Relaxed structures from a DFT study of interstitial H in amorphous In-Al-Zn oxide (In:Al:Zn = 3:1:2)

They can include metastable forms and reference structures, such as a clean host or a free molecule. Learned potentials proposed many of the starting structures, and made any amorphous part.

A periodic cell (Al11HIn33O88Zn22, charge +1), relaxed in r2SCAN:
155
Lattice="12.5392 0 0 0 12.5392 0 0 0 12.5392" pbc="T T T"
O 0.69 3.571 0.111
O 2.188 8.556 0.107
Zn 9.814 0.454 0.301
O 4.377 3.731 0.393
O 9.955 4.338 0.535
O 5.854 0.745 0.692
O 11.689 0.931 0.833
O 12.438 6.046 0.989
Zn 0.068 11.68 0.963
Zn 4.019 12.529 1.022
O 2.732 1.466 1.12
In 10.406 6.745 1.11
Zn 0.713 7.833 1.123
O 8.036 10.245 1.072
Zn 5.928 2.545 1.305
O 8.45 7.39 1.293
O 6.136 5.54 1.388
Zn 6.982 11.906 1.497
O 8.607 0.42 1.764
O 4.473 8.325 1.813
O 11.378 8.572 1.766
In 6.596 8.959 1.849
In 10.008 10.245 1.786
O 1.611 10.78 1.804
In 0.472 4.338 2.116
Al 9.827 3.854 2.194
In 4.358 4.793 2.253
Zn 2.671 9.133 2.342
H 4.386 7.535 2.403
O 11.368 3.198 2.678
In 7.678 5.968 2.682
O 11.497 11.576 2.66
O 8.396 3.071 2.78
O 2.41 4.104 2.829
O 6.03 10.787 2.809
O 9.764 5.517 2.866
In 11.677 1.185 2.976
O 1.37 7.775 3.025
O 5.137 2.997 3.089
O 3.776 12.519 3.086
Al 8.459 1.371 3.201
In 3.031 1.998 3.177
Zn 1.882 11.726 3.462
O 4.113 6.313 3.626
O 7.065 7.836 3.608
Zn 12.199 8.635 3.695
O 9.272 10.386 3.742
O 1.05 0.969 3.788
Al 4.667 11.182 3.792
O 3.417 9.956 3.96
O 0.159 5.273 4.105
O 9.891 0.952 4.162
O 7.065 1.103 4.237
Zn 10.939 6.029 4.293
In 2.103 6.138 4.348
O 7.064 5.14 4.521
Zn 10.632 11.469 4.475
Zn 5.698 6.727 4.639
O 10.672 7.863 4.691
In 6.467 3.097 4.816
In 8.686 8.758 4.819
O 0.269 9.93 5.009
Zn 7.239 11.938 5.147
O 3.255 2.051 5.304
O 5.15 11.552 5.472
In 2.23 9.55 5.614
O 11.795 2.301 5.681
O 2.131 11.749 5.747
O 2.373 7.518 5.838
Zn 8.579 5.019 5.901
O 7.414 10.092 5.857
In 0.609 0.725 5.96
In 12.484 4.206 6.035
O 2.045 4.562 5.974
O 10.586 5.286 6.144
O 11.36 12.12 6.141
O 5.055 4.136 6.218
O 8.447 7.077 6.153
In 9.883 1.414 6.269
O 8.171 3.109 6.316
Al 3.39 3.496 6.302
O 5.574 7.673 6.319
In 3.731 0.316 6.402
O 8.383 12.485 6.713
In 5.612 9.883 6.831
In 10.49 7.335 6.946
O 9.92 9.463 6.869
In 11.877 10.178 6.915
Zn 3.707 7.269 7.107
Al 7.068 7.325 7.205
O 3.641 9.443 7.32
O 12.359 8.109 7.398
O 5.226 1.183 7.46
Zn 6.865 0.325 7.918
O 1.454 1.022 7.863
Al 5.424 4.816 7.852
O 6.951 5.712 7.857
In 8.441 10.531 7.854
O 3.397 2.969 8.005
O 12.357 3.869 8.155
O 10.246 1.856 8.313
Zn 7.789 2.985 8.261
O 4.114 5.886 8.322
O 7.213 8.648 8.312
O 6.258 11.102 8.442
Al 4.775 2.181 8.842
O 0.194 10.597 8.795
In 1.528 2.91 8.94
Al 10.825 3.409 8.92
O 5.925 3.519 8.938
O 9.795 6.971 8.894
Al 3.378 9.575 9.063
O 7.82 1.299 9.275
O 9.163 4.054 9.262
Zn 8.315 5.814 9.259
In 0.417 8.173 9.35
O 2.458 8.154 9.416
O 3.077 11.265 9.425
O 9.46 11.485 9.447
In 1.244 12.279 9.575
Al 9.625 0.761 9.653
In 2.842 6.046 10.012
Zn 6.669 8.94 10.15
O 4.762 9.315 10.141
O 11.426 0.502 10.223
O 0.752 6.274 10.224
O 4.892 1.188 10.297
O 2.583 4.022 10.395
Al 10.043 7.787 10.418
O 11.401 8.857 10.5
In 11.298 10.922 10.519
In 4.937 11.54 10.488
O 11.287 3.497 10.637
O 1.522 1.575 10.652
O 8.582 8.684 10.86
O 7.595 5.627 11.063
O 6.904 11.632 11.222
In 6.889 1.196 11.272
O 9.199 1.522 11.335
In 8.927 3.744 11.434
O 4.31 6.367 11.434
In 12.204 1.872 11.639
In 12.18 5.193 11.553
O 10.447 6.512 11.559
O 0.638 11.363 11.574
Zn 8.384 10.499 11.678
In 5.771 4.932 11.881
In 2.669 2.821 12.105
O 6.982 3.137 12.127
Zn 7.735 7.272 12.069
In 4.215 8.355 12.111
O 6.265 8.526 12.251
O 4.003 11.001 12.35
O 10.218 11.103 12.349
Zn 2.148 10.512 12.36

A periodic cell (Al11HIn33O88Zn22, charge +1), relaxed in HSE06:
155
Lattice="12.5392 0 0 0 12.5392 0 0 0 12.5392" pbc="T T T"
O 0.685 3.593 0.114
O 2.206 8.543 0.118
Zn 9.818 0.458 0.305
O 4.355 3.753 0.395
O 9.949 4.33 0.515
O 5.866 0.744 0.678
O 11.691 0.949 0.831
Zn 0.05 11.686 0.938
Zn 4.021 0.023 1.026
O 12.423 6.047 0.988
O 2.74 1.499 1.127
In 10.404 6.763 1.103
Zn 0.706 7.828 1.133
O 8.044 10.235 1.094
Zn 5.902 2.545 1.287
O 8.448 7.362 1.278
O 6.13 5.512 1.409
Zn 6.994 11.911 1.511
O 8.617 0.417 1.782
O 4.464 8.308 1.836
O 11.368 8.575 1.77
In 10.015 10.248 1.789
O 1.586 10.771 1.779
In 6.592 8.952 1.852
In 0.478 4.358 2.116
Al 9.851 3.859 2.177
In 4.353 4.778 2.273
Zn 2.664 9.126 2.335
H 4.373 7.519 2.418
O 11.49 11.593 2.647
O 11.391 3.2 2.662
In 7.69 5.957 2.667
O 8.432 3.074 2.769
O 2.404 4.089 2.815
O 9.779 5.521 2.848
O 5.995 10.775 2.768
In 11.692 1.19 2.974
O 1.364 7.773 3.028
O 3.779 0.004 3.098
O 5.138 2.992 3.09
Al 8.483 1.385 3.205
In 3.015 2.008 3.177
Zn 1.887 11.722 3.423
O 4.098 6.296 3.632
O 7.084 7.825 3.591
Zn 12.208 8.643 3.72
O 9.305 10.355 3.742
O 1.047 0.939 3.807
Al 4.66 11.184 3.767
O 3.355 10.02 3.945
O 0.178 5.273 4.114
O 9.914 0.965 4.168
O 7.085 1.123 4.235
Zn 10.949 6.022 4.292
In 2.098 6.16 4.372
O 7.074 5.13 4.5
Zn 10.636 11.48 4.465
Zn 5.708 6.715 4.62
O 10.681 7.855 4.704
In 6.475 3.103 4.811
In 8.699 8.743 4.815
O 0.293 9.929 5.048
Zn 7.254 11.949 5.152
O 3.251 2.061 5.293
O 5.179 11.523 5.437
In 2.252 9.583 5.643
O 11.814 2.295 5.701
O 2.396 7.553 5.833
O 7.437 10.085 5.835
O 2.157 11.765 5.845
Zn 8.595 5.006 5.89
In 0.613 0.707 5.991
In 12.486 4.199 6.047
O 2.041 4.563 5.979
O 10.602 5.29 6.141
O 8.455 7.063 6.145
O 11.367 12.11 6.139
O 5.049 4.12 6.212
In 3.8 0.322 6.312
In 9.909 1.4 6.28
O 8.172 3.11 6.31
Al 3.382 3.493 6.307
O 5.586 7.659 6.304
O 8.396 12.49 6.707
In 5.653 9.861 6.823
O 9.93 9.456 6.875
In 11.877 10.171 6.929
In 10.49 7.33 6.955
Zn 3.723 7.28 7.111
Al 7.075 7.304 7.19
O 3.687 9.452 7.33
O 5.24 1.16 7.439
O 12.343 8.105 7.427
Al 5.419 4.806 7.843
In 8.462 10.537 7.83
Zn 6.876 0.306 7.941
O 1.333 1.045 7.92
O 6.944 5.702 7.857
O 3.378 2.925 7.996
O 12.351 3.878 8.165
O 10.238 1.862 8.319
Zn 7.796 2.987 8.258
O 4.101 5.866 8.308
O 7.214 8.631 8.28
O 6.319 11.063 8.415
Al 4.776 2.159 8.812
O 0.18 10.617 8.794
Al 10.826 3.405 8.936
O 5.915 3.5 8.909
O 9.775 6.97 8.894
In 1.514 2.901 8.953
Al 3.392 9.576 9.068
O 7.82 1.303 9.277
O 9.163 4.045 9.292
Zn 8.302 5.803 9.273
In 0.419 8.174 9.362
O 2.46 8.155 9.388
O 9.464 11.496 9.427
O 3.068 11.252 9.453
In 1.245 12.277 9.585
Al 9.616 0.768 9.663
In 2.842 6.037 10.001
Zn 6.669 9.003 10.098
O 4.759 9.326 10.169
O 11.391 0.517 10.263
O 4.907 1.164 10.264
O 0.768 6.299 10.264
O 2.564 4.022 10.386
Al 10.028 7.799 10.407
O 11.381 8.873 10.465
In 11.284 10.936 10.507
In 4.898 11.545 10.541
O 11.306 3.505 10.641
O 1.517 1.576 10.678
O 8.557 8.693 10.844
O 7.577 5.625 11.077
O 6.887 11.62 11.198
In 6.882 1.186 11.257
O 9.163 1.523 11.348
In 8.894 3.732 11.445
O 4.311 6.361 11.414
In 12.205 1.887 11.642
In 12.168 5.205 11.552
O 10.456 6.543 11.56
O 0.625 11.351 11.554
Zn 8.372 10.497 11.704
In 5.765 4.94 11.905
In 2.646 2.852 12.115
O 6.95 3.133 12.1
Zn 7.722 7.29 12.056
In 4.22 8.322 12.124
O 6.248 8.527 12.289
Zn 2.133 10.496 12.356
O 3.971 11.038 12.367
O 10.214 11.101 12.351

A periodic cell (Al11In33O88Zn22), relaxed in r2SCAN:
154
Lattice="12.5392 0 0 0 12.5392 0 0 0 12.5392" pbc="T T T"
O 0.675 3.59 0.098
Zn 9.8 0.445 0.281
O 4.357 3.78 0.397
O 9.979 4.329 0.521
O 5.866 0.786 0.704
O 11.678 0.905 0.816
Zn 0.025 11.6 0.918
Zn 4.014 0.063 0.957
O 12.473 6.085 0.963
O 2.701 1.501 1.115
In 10.445 6.753 1.096
Zn 0.771 7.915 1.067
O 7.951 10.202 1.073
Zn 5.922 2.598 1.305
O 8.493 7.384 1.28
O 6.158 5.516 1.384
Zn 6.955 11.904 1.5
O 4.43 8.383 1.614
O 11.372 8.598 1.745
O 1.557 10.58 1.728
O 8.611 0.373 1.76
In 6.427 8.962 1.807
In 9.938 10.231 1.775
In 0.469 4.372 2.1
Al 9.844 3.848 2.18
In 4.345 4.87 2.26
Zn 2.834 8.96 2.445
O 11.487 11.548 2.618
O 8.412 3.05 2.739
O 11.389 3.188 2.658
In 7.692 5.997 2.667
O 2.394 4.096 2.803
O 6.021 10.813 2.848
O 9.779 5.508 2.853
O 3.752 0.005 3.033
In 11.688 1.165 2.951
O 1.37 7.757 2.993
O 5.119 3.025 3.083
Al 8.47 1.357 3.178
In 3.03 2.021 3.173
Zn 1.879 11.688 3.242
O 7.043 7.861 3.569
Zn 12.205 8.669 3.643
O 9.261 10.418 3.746
O 1.057 0.866 3.767
O 4.084 6.164 3.81
Al 4.643 11.238 3.787
O 3.343 10.059 3.968
O 9.905 0.946 4.138
O 0.147 5.279 4.106
O 7.071 1.112 4.214
Zn 10.936 6.057 4.28
In 2.077 6.142 4.384
O 7.086 5.152 4.503
Zn 10.695 11.433 4.452
Zn 5.678 6.791 4.596
O 10.663 7.89 4.662
In 6.468 3.113 4.789
In 8.664 8.768 4.782
O 0.218 9.968 4.986
Zn 7.251 11.934 5.106
O 3.196 2.03 5.315
O 5.142 11.595 5.459
O 11.806 2.293 5.642
In 2.18 9.611 5.633
O 2.329 7.577 5.827
O 7.406 10.097 5.843
Zn 8.577 5.028 5.876
In 0.621 0.716 5.952
In 12.461 4.202 6.026
O 2.022 4.555 5.993
O 2.109 11.736 5.963
O 10.571 5.304 6.124
O 8.435 7.104 6.135
O 11.352 12.13 6.133
In 9.896 1.397 6.248
O 5.054 4.085 6.212
O 8.171 3.115 6.301
Al 3.373 3.487 6.301
O 5.564 7.7 6.305
In 3.731 0.314 6.445
O 8.38 12.487 6.688
In 5.604 9.906 6.802
In 10.479 7.356 6.928
O 9.902 9.477 6.867
In 11.856 10.197 6.925
Zn 3.667 7.311 7.1
Al 7.054 7.341 7.186
O 3.651 9.481 7.278
O 12.338 8.134 7.397
O 5.233 1.207 7.46
Al 5.425 4.82 7.817
O 6.946 5.724 7.832
Zn 6.874 0.345 7.889
O 1.328 1.075 7.9
In 8.42 10.534 7.854
O 3.371 2.945 8.003
O 12.327 3.896 8.138
Zn 7.784 2.99 8.242
O 10.239 1.859 8.298
O 4.093 5.87 8.251
O 7.194 8.646 8.319
O 6.255 11.123 8.412
Al 4.77 2.202 8.84
O 0.177 10.605 8.8
In 1.494 2.929 8.943
Al 10.811 3.414 8.91
O 5.918 3.541 8.928
O 9.794 6.969 8.875
Al 3.352 9.599 9.014
O 9.153 4.057 9.249
Zn 8.308 5.82 9.242
O 2.469 8.12 9.225
O 7.813 1.31 9.266
O 3.058 11.3 9.35
In 0.432 8.193 9.351
O 9.456 11.5 9.42
Al 9.615 0.772 9.645
In 1.222 12.295 9.579
In 2.838 6.054 9.954
Zn 6.618 8.867 10.145
O 4.705 9.345 10.118
O 11.397 0.509 10.238
O 0.747 6.264 10.153
O 4.888 1.209 10.291
O 2.56 4.04 10.381
Al 10.059 7.781 10.4
In 4.92 11.552 10.446
O 11.409 8.856 10.493
In 11.27 10.921 10.516
O 11.29 3.502 10.621
O 1.513 1.59 10.667
O 8.617 8.687 10.842
O 7.618 5.626 11.055
O 6.881 11.647 11.218
In 6.879 1.207 11.271
O 9.18 1.534 11.331
O 4.341 6.359 11.33
In 8.923 3.761 11.428
In 12.203 5.208 11.527
O 10.465 6.503 11.537
In 12.195 1.881 11.644
O 0.617 11.353 11.556
Zn 8.318 10.461 11.677
In 5.776 4.953 11.87
In 2.658 2.858 12.103
O 6.97 3.154 12.113
Zn 7.783 7.28 12.063
In 4.183 8.323 12.079
O 6.278 8.483 12.112
O 2.062 8.472 12.285
Zn 2.144 10.439 12.328
O 3.935 11.126 12.278
O 10.164 11.084 12.341

A periodic cell (Al11HIn33O88Zn22, net moment 1 μB), relaxed in r2SCAN:
155
Lattice="12.5392 0 0 0 12.5392 0 0 0 12.5392" pbc="T T T"
O 0.65 3.568 0.143
Zn 9.806 0.475 0.244
O 4.214 3.935 0.369
O 10.142 4.165 0.351
O 5.983 0.937 0.822
O 11.685 0.88 0.829
H 2.577 6.282 0.797
Zn 4.159 0.118 1.012
Zn 1.263 7.41 1.029
O 7.929 10.236 0.99
Zn 12.526 11.512 0.998
O 2.765 1.476 1.131
O 12.366 6.097 1.072
In 10.389 7.023 1.218
O 8.32 7.403 1.351
Zn 6.942 11.918 1.438
Zn 6.42 2.761 1.506
O 6.269 5.198 1.453
O 4.473 8.44 1.632
In 6.504 8.969 1.746
O 8.765 0.147 1.829
O 11.12 8.822 1.911
In 9.794 10.496 1.882
O 1.648 10.63 1.891
Al 9.814 3.852 2.021
In 0.451 4.33 2.145
In 4.335 4.828 2.281
O 8.397 2.861 2.352
Zn 2.844 9.082 2.441
O 11.31 3.224 2.686
O 9.721 5.504 2.716
O 11.521 11.585 2.725
In 7.571 6.04 2.828
In 11.676 1.212 2.942
O 2.377 4.073 2.877
O 6.161 10.841 2.912
O 1.397 7.787 2.967
Al 8.516 1.279 3.139
O 5.137 2.993 3.114
O 3.768 12.401 3.082
In 3.11 2 3.166
Zn 1.842 11.823 3.361
O 6.915 7.934 3.612
Zn 12.173 8.682 3.58
O 1.047 1.031 3.747
O 4.059 6.244 3.731
O 9.111 10.584 3.91
Al 4.743 11.149 3.852
O 0.112 5.296 4.11
O 3.851 9.595 4.138
O 9.926 0.993 4.161
O 7.136 1.065 4.194
Zn 10.846 5.997 4.227
Zn 5.031 7.788 4.304
O 7.385 4.809 4.449
In 2.075 6.1 4.363
Zn 10.691 11.458 4.53
O 10.606 7.847 4.629
In 8.651 8.763 4.804
In 6.439 3 4.87
O 0.237 9.839 5.026
Zn 7.43 11.766 4.961
O 3.23 2.012 5.299
O 5.148 11.597 5.522
O 2.14 11.724 5.538
In 2.234 9.554 5.562
O 11.787 2.27 5.695
O 2.344 7.526 5.819
In 0.616 0.708 5.916
Zn 8.629 4.901 5.897
O 7.361 10.005 5.915
In 12.464 4.187 5.999
O 2.022 4.529 5.971
O 10.571 5.269 6.112
O 8.397 7.058 6.099
O 5.058 4.035 6.218
O 11.402 12.082 6.188
In 9.851 1.385 6.28
Al 3.373 3.465 6.287
O 5.433 7.783 6.27
In 3.672 0.293 6.429
O 8.19 2.98 6.387
O 8.397 12.397 6.672
In 10.425 7.308 6.928
O 9.905 9.437 6.876
In 5.539 9.932 6.872
In 11.877 10.112 6.952
Zn 3.626 7.257 7.144
Al 6.952 7.316 7.061
O 3.538 9.571 7.315
O 12.301 8.038 7.433
O 5.192 1.127 7.498
Zn 6.873 0.297 7.822
O 1.532 0.918 7.808
Al 5.395 4.78 7.821
O 6.886 5.718 7.785
In 8.401 10.461 7.879
O 3.37 2.925 7.987
O 12.358 3.823 8.102
O 10.253 1.8 8.328
Zn 7.761 2.935 8.295
O 4.05 5.808 8.273
O 7.162 8.553 8.288
O 6.266 11.09 8.489
Al 4.75 2.163 8.85
O 0.184 10.558 8.826
In 1.506 2.858 8.92
Al 10.825 3.375 8.881
O 5.905 3.502 8.932
O 9.819 6.903 8.915
Al 3.279 9.553 9.059
O 9.165 4.051 9.21
Zn 8.253 5.821 9.176
O 2.438 8.033 9.224
O 7.794 1.236 9.265
In 0.393 8.062 9.382
O 3.005 11.232 9.495
O 9.429 11.434 9.476
In 1.196 12.252 9.606
Al 9.603 0.714 9.653
In 2.804 5.982 10.01
Zn 6.599 8.765 10.107
O 4.686 9.31 10.11
O 11.422 0.444 10.242
O 4.853 1.185 10.315
O 2.577 3.961 10.355
O 0.711 6.23 10.376
Al 10.024 7.77 10.418
In 4.933 11.513 10.448
O 11.398 8.812 10.502
O 1.481 1.552 10.646
O 11.345 3.465 10.56
In 11.286 10.868 10.563
O 8.589 8.697 10.806
O 7.588 5.615 11.013
In 6.828 1.22 11.279
O 9.181 1.522 11.308
O 4.37 6.381 11.291
O 6.848 11.675 11.321
In 8.89 3.753 11.355
In 12.174 1.867 11.65
Zn 8.35 10.494 11.597
In 12.001 5.163 11.664
O 10.334 6.581 11.686
O 0.621 11.289 11.666
In 5.748 4.932 11.883
In 2.636 2.853 12.127
O 6.972 3.168 12.051
Zn 7.824 7.231 12.057
In 4.232 8.325 12.076
O 6.299 8.43 12.08
O 2.141 8.54 12.323
Zn 2.211 10.538 12.445
O 4.013 11.147 12.352
O 10.174 11.106 12.355

A periodic cell (Al11HIn33O88Zn22, net moment 1 μB), relaxed in HSE06:
155
Lattice="12.5392 0 0 0 12.5392 0 0 0 12.5392" pbc="T T T"
O 0.635 3.566 0.116
Zn 9.822 0.445 0.277
O 9.984 4.347 0.45
O 3.87 4.351 0.382
O 11.7 0.911 0.82
O 6.023 0.96 0.836
O 8.006 10.143 0.944
Zn 0.028 11.582 0.949
Zn 4.209 0.116 1.041
O 12.405 6.061 1.03
O 2.923 1.587 1.101
Zn 0.707 7.88 1.137
In 10.374 6.791 1.186
O 8.374 7.319 1.352
Zn 7.004 11.868 1.351
O 6.203 5.178 1.517
Zn 6.509 2.723 1.58
O 4.491 8.353 1.649
In 6.493 8.968 1.693
O 8.751 0.127 1.835
O 11.315 8.618 1.78
In 9.914 10.319 1.792
O 1.629 10.64 1.876
Al 9.795 3.84 2.091
In 0.465 4.341 2.14
O 8.401 2.823 2.412
Zn 2.817 9.014 2.38
In 4.343 4.816 2.466
O 11.327 3.202 2.639
O 6.045 10.823 2.732
O 11.527 11.567 2.66
O 9.694 5.461 2.837
In 7.568 6.044 2.848
In 11.668 1.193 2.933
O 2.372 4.045 2.901
O 1.36 7.805 3.044
O 5.145 2.975 3.117
O 3.731 12.417 3.089
Al 8.519 1.22 3.162
In 3.072 1.989 3.18
Zn 1.809 11.784 3.384
O 6.916 7.948 3.562
Zn 12.157 8.651 3.688
O 1.03 1.013 3.751
O 4.001 6.266 3.822
O 9.269 10.396 3.77
Al 4.718 11.132 3.787
O 0.108 5.261 4.132
O 3.817 9.599 4.111
O 9.932 0.961 4.175
O 7.126 1.084 4.217
Zn 5.022 7.836 4.232
Zn 10.863 5.992 4.28
In 2.009 6.147 4.411
O 7.352 4.825 4.466
Zn 10.685 11.445 4.471
O 10.612 7.843 4.662
In 8.623 8.771 4.791
In 6.452 3.013 4.892
O 0.248 9.895 5.051
Zn 7.257 11.929 5.176
O 3.236 2.024 5.298
O 5.167 11.581 5.464
In 2.238 9.557 5.569
O 2.157 11.725 5.569
O 11.782 2.268 5.741
In 0.601 0.693 5.929
Zn 8.633 4.894 5.9
O 2.295 7.544 5.88
O 7.387 10.08 5.889
In 12.444 4.178 6.048
O 1.994 4.529 6.014
O 8.398 7.09 6.077
O 5.043 4.038 6.202
O 10.567 5.28 6.159
O 5.473 7.799 6.209
O 11.369 12.094 6.155
In 9.87 1.371 6.309
Al 3.357 3.473 6.288
In 3.699 0.299 6.38
O 8.193 2.971 6.381
O 8.374 12.441 6.768
In 10.421 7.34 6.92
O 9.9 9.464 6.91
In 5.579 9.916 6.871
In 11.862 10.149 6.949
Al 6.957 7.309 7.04
Zn 3.703 7.28 7.071
O 3.595 9.521 7.324
O 12.288 8.084 7.421
O 5.181 1.103 7.501
O 1.514 0.938 7.811
Al 5.409 4.775 7.796
O 6.901 5.712 7.759
In 8.41 10.476 7.896
Zn 6.849 0.294 7.961
O 3.376 2.941 7.988
O 12.328 3.805 8.161
Zn 7.777 2.938 8.295
O 4.098 5.849 8.252
O 7.119 8.554 8.263
O 10.196 1.815 8.369
O 6.279 11.058 8.511
Al 4.751 2.165 8.837
O 0.161 10.655 8.797
In 1.505 2.853 8.893
Al 10.789 3.377 8.929
O 5.909 3.496 8.895
O 9.802 6.94 8.887
Al 3.323 9.552 9.066
O 9.137 4.062 9.239
Zn 8.264 5.833 9.17
O 7.764 1.273 9.341
In 0.396 8.062 9.342
O 2.434 8.079 9.303
O 3.067 11.242 9.45
O 9.368 11.446 9.545
In 1.274 12.25 9.588
Al 9.549 0.742 9.719
In 2.808 5.978 9.909
Zn 6.578 8.746 10.107
O 0.732 6.202 10.248
O 4.679 9.304 10.175
O 11.313 0.488 10.302
O 4.855 1.2 10.313
O 2.582 3.96 10.346
Al 10.046 7.803 10.381
O 11.412 8.856 10.436
In 11.318 10.915 10.53
In 4.936 11.517 10.492
O 1.433 1.565 10.619
O 11.244 3.511 10.637
O 8.592 8.713 10.775
O 7.625 5.662 11.023
In 6.798 1.263 11.326
O 9.112 1.557 11.395
In 8.886 3.776 11.392
O 4.252 6.307 11.377
O 6.839 11.701 11.385
Zn 8.402 10.545 11.538
In 12.136 1.887 11.629
In 12.088 5.206 11.608
O 10.416 6.606 11.617
O 0.655 11.346 11.601
In 5.85 5.062 11.958
In 2.569 2.819 12.077
O 6.898 3.241 12.083
Zn 7.91 7.309 12.051
In 4.163 8.288 12.112
O 6.252 8.31 12.073
Zn 2.207 10.519 12.434
O 10.237 11.087 12.351
O 3.998 11.188 12.352
H 3.595 5.176 12.456
O 2.108 8.542 12.505

A periodic cell (Al11HIn33O88Zn22, charge -1), relaxed in r2SCAN:
155
Lattice="12.5392 0 0 0 12.5392 0 0 0 12.5392" pbc="T T T"
O 0.691 3.566 0.129
Zn 9.795 0.499 0.242
O 10.191 4.144 0.317
O 4.386 3.713 0.379
O 5.905 0.829 0.762
O 11.667 0.91 0.836
Zn 4.058 0.028 0.999
O 7.901 10.281 1.042
Zn 0.043 11.581 1.004
O 2.737 1.451 1.146
H 2.727 5.977 1.144
O 12.381 6.098 1.077
Zn 1.518 7.175 1.094
In 10.426 7.063 1.209
O 8.338 7.419 1.336
Zn 5.983 2.674 1.353
O 6.099 5.495 1.385
Zn 6.918 11.947 1.551
O 4.5 8.504 1.666
O 8.745 0.19 1.828
In 6.528 8.956 1.765
In 9.79 10.558 1.901
O 1.663 10.659 1.89
Al 9.852 3.875 2
O 11.074 8.863 1.951
In 0.489 4.345 2.138
In 4.174 4.987 2.164
O 8.429 2.942 2.339
Zn 2.834 9.105 2.437
O 11.349 3.258 2.676
O 9.733 5.531 2.678
O 11.54 11.622 2.696
In 7.55 6.013 2.764
O 2.361 4.015 2.929
In 11.643 1.237 2.98
O 1.415 7.805 3.025
Al 8.498 1.376 3.106
O 5.076 3.079 3.081
O 6.233 10.869 3.066
O 3.787 12.397 3.082
In 3.111 2.011 3.185
Zn 1.859 11.846 3.361
O 6.936 7.92 3.611
Zn 12.187 8.6 3.559
O 1.034 1.028 3.752
O 4.058 6.231 3.824
Al 4.742 11.166 3.912
O 9.22 10.588 3.963
O 7.108 1.094 4.141
O 9.89 1.088 4.136
O 0.117 5.317 4.125
Zn 10.829 5.968 4.218
O 3.837 9.607 4.159
Zn 5.045 7.787 4.292
O 7.378 4.846 4.428
In 2.072 6.123 4.409
Zn 10.996 11.185 4.522
O 10.613 7.82 4.643
In 6.424 3.035 4.795
In 8.657 8.75 4.791
Zn 7.535 11.735 4.851
O 0.121 9.861 5.027
O 3.208 1.99 5.327
In 2.18 9.56 5.547
O 2.099 11.704 5.534
O 5.065 11.618 5.588
O 11.793 2.274 5.68
In 0.612 0.721 5.917
Zn 8.621 4.902 5.882
O 2.256 7.549 5.882
O 7.353 9.998 5.883
In 12.469 4.186 5.987
O 2.025 4.532 5.992
O 10.57 5.261 6.116
O 8.402 7.056 6.107
In 9.847 1.352 6.234
O 5.062 4.025 6.213
O 11.404 12.087 6.189
Al 3.377 3.46 6.285
O 5.439 7.791 6.269
O 8.178 2.994 6.362
In 3.599 0.288 6.523
O 8.37 12.396 6.623
In 5.526 9.944 6.846
In 10.431 7.307 6.923
O 9.898 9.433 6.883
In 11.848 10.133 7.038
Zn 3.629 7.291 7.13
Al 6.956 7.325 7.064
O 3.527 9.536 7.307
O 5.16 1.128 7.536
O 12.29 8.063 7.47
Zn 6.851 0.304 7.762
O 1.58 0.907 7.798
Al 5.392 4.786 7.81
O 6.881 5.727 7.79
In 8.382 10.475 7.851
O 3.374 2.949 7.998
O 12.371 3.807 8.088
O 4.045 5.823 8.25
O 10.259 1.795 8.29
Zn 7.763 2.931 8.265
O 7.181 8.555 8.291
O 6.272 11.089 8.457
Al 4.75 2.182 8.873
In 1.52 2.888 8.935
Al 10.832 3.362 8.866
O 5.909 3.517 8.936
O 9.825 6.899 8.916
O 0.199 10.58 8.864
Al 3.286 9.551 9.053
O 7.794 1.227 9.225
O 9.172 4.034 9.208
Zn 8.265 5.806 9.167
O 2.431 8.044 9.261
In 0.393 8.04 9.417
O 3.025 11.25 9.433
O 9.475 11.446 9.406
Al 9.61 0.715 9.617
In 1.214 12.261 9.628
In 2.825 5.989 10.008
Zn 6.601 8.79 10.098
O 4.69 9.31 10.1
O 11.428 0.466 10.241
O 4.847 1.197 10.335
O 0.719 6.186 10.349
O 2.637 3.959 10.374
Al 10.021 7.775 10.418
In 4.922 11.512 10.445
O 11.379 3.465 10.536
O 11.389 8.829 10.495
O 1.494 1.564 10.64
In 11.275 10.889 10.58
O 8.59 8.7 10.817
O 7.619 5.602 11.015
O 6.861 11.654 11.241
In 6.847 1.195 11.251
O 9.173 1.513 11.279
O 4.408 6.364 11.265
In 8.889 3.734 11.36
Zn 8.315 10.47 11.647
In 12.182 1.884 11.657
In 12.006 5.161 11.68
O 10.355 6.594 11.685
O 0.618 11.313 11.665
In 5.769 4.924 11.861
In 2.672 2.821 12.128
O 6.975 3.141 12.058
Zn 7.81 7.227 12.056
In 4.251 8.302 12.1
O 6.311 8.463 12.08
O 3.957 11.105 12.307
O 10.128 11.121 12.347
O 2.185 8.465 12.354
Zn 2.159 10.415 12.419
